Simulation summary

When HgS3SeZn3 (space group P3m1, trigonal) is calculated with HSE06, the computed smallest direct gap is 1.890 eV. When YLuTaAsO8 (space group I-4m2) is calculated with DD-RSH-CAM, the computed smallest direct gap is 7.703 eV.